Simulation summary

crystal  symmetry  method  density of states within about 0.2 eV of the Fermi level [states/eV per atom]  mean Fermi velocity [10⁵ m/s]
tetragonal TaRh2Zn  I4/mmm  OFR2  0.311  6.320